| crystal | space group | case | method | remark | result | measured |
|---|---|---|---|---|---|---|
| InGaPSb | I2₁2₁2₁, no. 24 | point defect Sb(P) (q = 0), supercell size: 32 atoms, reference: pure elements | OFR2 | doubtful: it includes the strain energy of another functional's geometry | defect formation energy 0.46 eV | - |
| CoAl₂ | P4/mmm, no. 123 | point defect Ge(Al), 1 in every 16 substituted | r2SCAN+SOC | - | D(E) averaged from about 0.4 eV below to about 0.4 eV above EF 0.424 states/eV per atom | - |
| CuO | P42/mmc | Ga substituting for Cu, 1 in 16 | r2SCAN | - | energy of substitution -1.50 eV | - |
| Pb₂STe | R3m, no. 160 | (11-20) surface, slab thickness = 12.8 Å | HSE06 | - | γ_surf 0.22 J/m² | - |
| La₄HfAs₅ | I4, no. 79 | (100) surface, slab thickness = 4.7 Å | r2SCAN | - | D(E) averaged from about 0.2 eV below to about 0.2 eV above EF 0.614 states/eV per atom | - |
| Sn₇GeSi₆C₂ | Pm, no. 6 | - | HSE06 | - | theoretical energy band gap 0.00 eV | - |
| Ti₂AlN | R3m, no. 160 | - | SCAN | - | D(E) averaged from about 0.4 eV below to about 0.4 eV above EF 0.428 states/eV per atom | - |
| Ni4Cu3Al | Pmm2 | Hg substituting for Al, 1 in 4 | r2SCAN | - | D(E) averaged from about 0.4 eV below to about 0.4 eV above EF 0.799 states/eV per atom | - |
| CaSc₄Ga₅ | P4/mmm, no. 123 | - | LDA | doubtful: it includes the strain energy of another functional's geometry | ΔEf -0.61 eV per atom | - |
| Nb₅Mo₄ | I4/mmm, no. 139 | (110) surface, slab thickness = 13.6 Å | HSE06 | - | D(E) averaged from about 0.2 eV below to about 0.2 eV above EF 0.692 states/eV per atom | - |
| sodium peroxide (NaO) | P6₃/mmc, no. 194 | (11-20) surface, slab thickness = 7.4 Å | HISS | - | E_vac − E_VBM 4.39 eV | - |
| silver indium selenide (AgInSe₂) | R-3m, no. 166 | (11-20) surface, slab thickness = 9.9 Å | PBEsol | - | workfunction 4.73 eV | - |
| stannite Cu₂HgSnSe₄ | - | point defect Hf(Cu), 1 in every 8 substituted | HSE06 | - | theoretical widest band gap in the vicinity of the Fermi level 0.307 eV; theoretical HOMO-LUMO gap 0.000 eV | undoped Cu2HgSnSe4 (stannite, I-42m): band gap = 0.17 eV (300 K, direct) |
| CoAuSn₆ | R-3, no. 148 | (11-20) surface, slab thickness = 12.6 Å | PET-OMat-S (machine-learned potential) | - | γ_surf 0.56 J/m² | - |
| InSbGeTe₄ | R3m, no. 160 | - | HSE06 | - | electron effective mass m* 0.17 m0 | - |
| LaScAl₂ | P4/mmm, no. 123 | (110) surface, slab thickness = 7.5 Å | r2SCAN+SOC | - | theoretical energy band gap 0.00 eV | - |